Q: What does r2SCAN+rVV10 give for ZnFeAl2Te6 [P2, no. 3]?
A: The site magnetic moment (max.) is 3.32 μ_B, the μ_0M_s is 0.00 T, the unsigned degree of spin polarisation at EF is 4 % and the ferromagnetic stabilization energy relative to the lowest competing magnetic order is -75 meV per magnetic atom.

Task: estimate the r2SCAN result for HfZr2O6 [R-3m].
Answer: crystal density 6.74 g cm⁻³, formation energy with respect to competing phases 258 meV atom⁻¹ and cohesive energy per atom 7.37 eV per atom

Task: estimate the r2SCAN+U result for NiBF6 [P-1, no. 2].
Answer: calculated band gap 0.57 eV

Q: What does r2SCAN give for Sc16O23(O2) [P1, no. 1] (spin polarization neglected)?
A: The mean atomic volume is 11.8 Å^3/atom.

Q: What does HSE06 give for Ba5SrAuScHf2Ti2O18 [I-4m2, no. 119]?
A: The K_HSE06 is 166 GPa, the HSE06 shear modulus G is 102 GPa and the Young's modulus E from the HSE06 hybrid functional is 254 GPa.

Task: estimate the r2SCAN+rVV10 result for LiHg6Os7O24 [P-1, no. 2].
Answer: crystal density 10.78 g cm⁻³, cohesive energy per atom 4.38 eV per atom and density of states at the Fermi energy 0.081 per eV per atom

Q: What does r2SCAN give for ScAl3B4O12 [C2, no. 5]?
A: The ε∞ (r2SCAN) is 3.33.

Q: What does r2SCAN+rVV10 give for Cu3ScO3 [P-1]?
A: The net magnetization is 0.00 μB/atom.

Task: estimate the r2SCAN result for MnPdGe [P-62m, no. 189].
Answer: crystal density 8.41 g cm⁻³, formation energy with respect to competing phases -23 meV atom⁻¹, cohesive energy per atom 4.14 eV per atom and density of states at the Fermi energy 0.41 per eV per atom

Task: estimate the r2SCAN result for the (01-12) surface of Mg3Sb2 [P-3m1].
Answer: surface energy per unit area 0.44 J/m2

Task: estimate the r2SCAN+rVV10 result for HBO2 [P2_12_12_1, no. 19].
Answer: crystal density 2.64 g cm⁻³, formation energy with respect to competing phases 20 meV atom⁻¹ and cohesive energy per atom 5.60 eV per atom
Experimentally, HBO2 (I, cubic, P-43n) has a density of 2.486 g/cm³.

Task: estimate the HSE06 result for Al2VO4 [Imma, no. 74].
Answer: site magnetic moment (max.) 2.10 μ_B, μ_0M_s 0.00 T and ferromagnetic stabilization energy relative to the lowest competing magnetic order -285 meV per magnetic atom